DFT results

Crystal; Symmetry; System; Functional; Remark; Result
initially unpassivated aluminum (110) surface with chlorine adsorbed to an areal density of 1.1 atoms/nm²; -; reaction HCl(g) → Cl(surface) + 1/2 H2(g), in-plane supercell area: 0.90 nm2; r2SCAN+rVV10; this method missed its lab check; mean ΔE_rxn from zero up to this coverage -1.61 eV
GaAs; -; vacancy-hydrogen pair (V_Ga–Hᵢ), charge -1, spin 1/2, about Cs symmetry, nucleus: Ga with 4 As at 2.43 to 2.47 Å, 2.43 Å from the atom with the most spin, mean of 2 alike; r2SCAN on HSE06 geometries; probably depends on the cell's size; spin-up minus spin-down electron count in the atom's Voronoi cell 0.004 electrons
bare 2×1-reconstructed diamond(100), dimers symmetric, following hydrogen adsorption to 23.7 × 10¹⁴ cm⁻²; -; removal of one surface atom as CH2(g), in-plane supercell area: 1.01 nm2; r2SCAN+rVV10; "not checked against measurements; a rebuilt layer, which a real surface needn't reach; an upper bound; r2SCAN+rVV10's magnetism here may be an artefact"; energy of removal at the most favourable site found, using surface ligands where any are needed 4.29 eV
A-type La₂O₃; -; lanthanum-site copper (Cu_La), lowest-energy configuration for each charge state; HSE; "the supercell may bias an open shell's anisotropy; it may have changed its form; not checked against measurements"; thermodynamic transition level ε(-1/-2) relative to the valence band maximum under -2% biaxial strain in the (001) plane 2.607 eV
lanthanum- and cerium-doped Pca2_1 Hf₀.₅Zr₀.₅O₂ with the two dopants on 12.5% and 6.25% of the cation sites respectively and 3.12% of the O sites vacant for charge compensation; -; cell and ions relaxed to zero stress, single Hf₁₃Zr₁₃La₄Ce₂O₆₂ SQS cell; r2SCAN+rVV10; the polar phase is strongly distorted; "cell volume normalized per cation site 35.27 Å³; mean displacement of the anions along the polar axis from the cubic fluorite positions 0.182 Å"
Rh(110) with subsurface interstitial N; -; N: 1.6 at./nm², strongest-binding site ≤ 2.15 Å deep; r2SCAN+rVV10 on rescaled rev-vdW-DF2 geometries; the same calculation in rev-vdW-DF2 missed its lab check on pure metals; "energy of absorption per N atom from NH₃ gas with release of 3/2 H₂ gas (negative if exothermic) 1.55 eV; energy referenced to nitrogen adsorbed on the surface 0.87 eV"
initially clean, siloxane-terminated α-quartz SiO₂(0001) with 0.7 O/nm² replaced by F (2 F per O); -; in-plane supercell area: 1.44 nm2; r2SCAN+rVV10; from a provisional projection; "bond-averaged F-Si ICOHP for added F atoms with Si coordination number 1 -9.16 eV; ICOBI_avg (F–Si) for added F with 1 F–Si bonds 0.68"
antiparallel bilayer of SnS2 on GaS sliding from AbbA BaC to AbbA CbA stacking; -; sites labeled bottom to top, uppercase for anions and lowercase for cations, strained to the same lattice parameter; LDA; not checked against measurements; "unit-cell parameter 3.572 Å; change in the electrostatic potential offset (upper vacuum plateau minus lower) 17.6 mV; switchable out-of-plane polarization P_2D (half the absolute change in dipole per area) 0.078 pC/m; sliding barrier (out of AbbA CbA stacking) 16.47 meV per unit cell; sliding barrier per area (out of AbbA CbA stacking) 1.491 meV/Å²; sliding barrier (out of AbbA BaC stacking) 14.99 meV per unit cell"
an isolated pair of neutral He and W atoms; -; lowest electronic state found, relative to the separate atoms; scalar-relativistic PBE0; "not checked against measurements; lacks spin-orbit coupling, which matters here"; "interatomic potential energy U(r) at r = 2 Å 0.604 eV; interatomic potential energy U(r) at r = 2.2 Å 0.372 eV; interatomic potential energy U(r) at r = 2.4 Å 0.233 eV; interatomic potential energy U(r) at r = 2.6 Å 0.144 eV; interatomic potential energy U(r) at r = 2.8 Å 0.088 eV; interatomic potential energy U(r) at r = 3 Å 0.052 eV"
gaseous CuCp(CNMe); -; name: (cyclopentadienyl)(methyl isocyanide)copper; B2GP-PLYP-D3(BJ)//ωB97X-D3(BJ); "not checked against measurements; the ion is at best metastable"; vertical detachment energy (VDE) of the anion 0.91 eV
one Zr adatom on free-standing graphene with an alternating N,O rim-substituted divacancy (4 substituted sites); -; -; HSE06+rVV10 on r2SCAN+rVV10 geometries; "not checked against measurements; a trap on the path costs more to leave; assumes that the spin changes freely; leaving the opening costs more"; barrier to cross the sheet from its landing position 2.71 eV
clean W(110); -; reaction Ru(PhEt)(Et-chd) → Ru(PhEt)* + Et-chd* (Ru(PhEt)(Et-chd) = (1-ethyl-1,4-cyclohexadiene)(ethylbenzene)ruthenium), 1.13 nm² periodic slab model; RPBE//r2SCAN+rVV10; not checked against measurements; adsorbed-product state energy with respect to the isolated reactants -2.37 eV
substitutional Ge on an Ga site with added H near the amorphous Al₂O₃/amorphous InGa₃Zn₂O₈ interface; -; 2.1 angstroms inside the InGa₃Zn₂O₈ (amorphous) from interface 1; HSE; one site in one model; "net spin moment, q = +1 1 μ_B; peak single-atom spin from Hirshfeld population analysis, on Ge, in the +1 charge state 0.44 μ_B"
ZrRhSn; P-62m; r2SCAN-relaxed structure; r2SCAN + Boltzmann transport with a constant mean free path; not checked against measurements; "[ρ(B) − ρ(0)]/ρ(0) (orbital, B ⊥ J, mean of three axes, Bλ = 100 T nm) 0.73 %; [ρ(B) − ρ(0)]/ρ(0) (orbital, B ⊥ J, mean of three axes, Bλ = 1000 T nm) 31 %; longitudinal orbital magnetoresistance Δρ/ρ at Bℓ = 100 T nm, averaged over three axes 0.39 %; longitudinal orbital magnetoresistance Δρ/ρ at Bℓ = 1000 T nm, averaged over three axes 11 %"
a-Al₂O₃ on monolayer MoS₂; -; "O atom (bonded to 1 H at 0.96 Å and 2 Al at 1.82 to 1.88 Å; 0.5 Å from the defect's centre; 1.9 Å into the amorphous Al2O3 from the interface) at an O dangling bond (backed by two Al) with added H (charge 0; 1.7 Å into the amorphous Al2O3 from the interface) in a stack"; HSE06 on HSE06+D3(BJ) geometries; "one small model of the interface; includes a wider rearrangement of the stack"; ground-state IAO charge of O -0.80 e
layered hexagonal (held flat) Al0.75Sc0.25N with Hf on 8.33% of the cation sites and C on 8.33% of the anion sites; -; stress-free, one quasi-random Al32Sc12Hf4C4N44 cell; r2SCAN+rVV10; -; "mean Bader net atomic charge on aluminum 2.50 e; mean Bader net atomic charge on hafnium 2.28 e; mean Bader net atomic charge on scandium 1.87 e; mean Bader net atomic charge on nitrogen -2.29 e; mean Bader net atomic charge on carbon -2.69 e"
gas-phase reaction Al(Me-amd)(CH3)2 → Al(CH3NC(CH3)NCH2)(CH3)2 + H; -; Me-amd: N,N'-dimethylacetamidinate; a collision-limit estimate on CCSD(T)//PBE0-D3(BJ) with Lindemann falloff; not checked against measurements; lg(k_upper / s⁻¹) at 300 °C, 100 Pa of N₂ -17.1
F₂ adsorbed on the amorphous HfO₂ surface carrying 6.7 OH per square nanometre; -; coverage 0.84 per nm², reacted: split into 2 × F (on Hf), 1 F-F bond opened; r2SCAN+rVV10; one small patch, and a learned potential made the glass; adsorption energy contribution from nonlocal vdW correlation -0.14 eV
hcp Ru (10-13)[1-210] symmetric tilt grain boundary containing Mn; -; A = 0.67 nm² per solute; r²SCAN; "only its sign was checked against measurements; the host has moments that may be an artifact"; "change in Griffith work of interfacial separation per solute atom (Rice-Wang, negative if embrittling), solute kept at the site where cleavage finds it -0.60 eV; ΔW_sep (solute at its as-cleaved surface site) -0.14 J/m2"
Si₀.₅Ge₀.₅(100)-(2×1):H with one H per dimer atom; -; "O atom (in ClOS; bonded to S, and to Si of the surface) of reacted SOCl2 (split into ClOS (on Si) and Cl (on Ge)), areal coverage of 0.82 per square nanometer"; PBEsol ΔSCF on r2SCAN+rVV10 geometries; "its lab check passed, but had no case like this; one random arrangement of the alloy; other products may be lower"; O 1s binding energy (referenced to the vacuum level of the adsorbate-free surface, calibrated to one measured line) 536.88 eV
low-density a-InGaZnO₄ (ρ = 5.53 g/cm³); -; "Zn atom (bonded to 4 O; 3.87 Å from the defect) at an O vacancy holding two H (charge +2; as one H on metal and a hydroxyl; the missing O was bonded to 4 In; nearest metals In at 2.3 Å, In at 2.3 Å, In at 2.3 Å, In at 2.6 Å and Ga at 3.6 Å)"; r²SCAN; "not checked against measurements; a learned potential made the glass; without the cell's charged background, about 0.2 eV higher per unit of positive charge; with the core hole its sign may differ"; "ΔEB(Zn 1s, initial state) with respect to the pristine-film Zn average 0.59 eV; defect-induced initial-state shift in the Zn 1s binding energy of the same atom 0.19 eV"
ordered Hf₀.₅Zr₀.₅O₂; Pc; hafnium-site magnesium (Mg_Hf), overall spin moment 1 μB when the defect charge is -1, 0 μB when it is -2; DD-r2SCAN; "one charge is never the lowest (negative U); such barriers missed their lab check, and real ones can be far lower"; classical electron capture barrier at charge -1 from the configuration coordinate diagram 2.20 eV
otherwise H-covered Si(110); -; band of the Si-H stretch of SiH bonded to three Si (3 modes per cell) at the reacting site before the step SiH2Cl* → SiH* + HCl(g) (at two bonded surface atoms (Si-SiH2Cl and Si-H)), 1.3 nm² cell; r2SCAN+rVV10; -; "mean length of the bonds involved in the stretch 1.493 Å; interatomic force constant along the bond axis, from the Cartesian Hessian 15.9 eV/Å²"
amorphous Al₂O₃ with 7.2 OH per 100 Å² of surface; -; reaction OH* + HCOOH → O2CH* + H2O, lateral cell area 1.11 nm², under 10 Pa of gas; transition-state theory on optB88-vdW//r2SCAN+rVV10; "not checked against measurements; one patch of a glass that a learned potential made; other bonds change too; the slab has a lower form; with estimated vibrations"; "Arrhenius activation energy for desorption of the gaseous product at 250 °C 1.00 eV; decadic logarithm of the rate constant for release of the gaseous product from the surface in s⁻¹ at 250 °C 6.9"
an O vacancy near the interface of amorphous Hf0.5Zr0.5O2 on amorphous SiO2; -; 3.1 Å into the amorphous SiO2 from interface 1, at a site bonded to 2 Si; HSE; one site in one model; "net spin moment, q = 0 0.00 μ_B; minimum Si–Si distance across the vacancy (q = 0) 2.58 Å"
elementary step *Cp → *cyclo[CCHCHCHCH] + *H on the Hf/N termination of HfN(100); -; -; RPBE//rev-vdW-DF2; "not checked against measurements; the program warned about an electronic state"; reaction energy at infinite separation of the adsorbed species 0.30 eV
bare bixbyite In2O3(111); -; "C atom (in C5H7O2; bonded to H and 2 C) of reacted acetylacetone (enol) (split into C5H7O2 (on In) and H (on O)), coverage 0.56 per nm²"; PBEsol ΔSCF on r2SCAN+rVV10 geometries; "not checked against measurements; other products may be lower"; C 1s core-level shift (CLS) referenced to the C with H and 2 C as bonded neighbors in an isolated Hacac molecule -0.65 eV
Ag⁻ + PF₃ channel in DEA to Ag(PF₃) in the gas phase; -; -; CCSD(T)//ωB97X-D3(BJ); not checked against measurements; thermochemical threshold Eth(0 K) -1.23 eV
Ga-Zn-O in the amorphous phase (Ga:Zn at. ratio 1:2); -; O atom (bonded to 1 Ga and 2 Zn at 1.84 to 1.96 Å), defect-free quenched configuration #2; r2SCAN with semicore states; "such values missed their lab check; a learned potential made the glass"; ¹⁷O quadrupole coupling C_Q (eQV_zz/h) 2.80 MHz
gaseous BeBr2; -; name: beryllium dibromide; ωB97X-D3(BJ); -; "mode 1 harmonic frequency (4 modes sorted low to high) 208 cm⁻¹; mode 2 harmonic frequency (4 modes sorted low to high) 210 cm⁻¹; mode 3 harmonic frequency (4 modes sorted low to high) 241 cm⁻¹; mode 4 harmonic frequency (4 modes sorted low to high) 1013 cm⁻¹"
reaction AlCpCl* → AlCl* + (Cp)* on Al/Sc-terminated Al3Sc(111); -; -; rev-vdW-DF2; this method puts whole depositions too far uphill; reaction energy at infinite separation of the adsorbed species -0.61 eV
the product complex of the gas-phase ligand exchange Nb(CH3)3Cl2 + Al(CH3)3 → Nb(CH3)4Cl + Al(CH3)2Cl; -; singlet; PW6B95-D3(BJ)//ωB97X-D3(BJ); not checked against measurements; ΔH(298 K) relative to separated reactants -70.9 kJ/mol